Within r2SCAN meta-GGA, Ag2 Ca2 Zn15 (space group No. 166) is found to have a bulk modulus B0 of 81 GPa.

As1 Ir2 Si1 Sr1 (space group No. 107) was studied in r2SCAN meta-GGA, where its bulk modulus B0 equals 94 GPa.